Calculated properties

At the r²SCAN+rVV10 level, the (011) facet of orthorhombic AgLaSrSeS2 (Cmcm, #63) (Ag termination above S, from the bulk band edges) shows an ionization energy of 6.08 eV.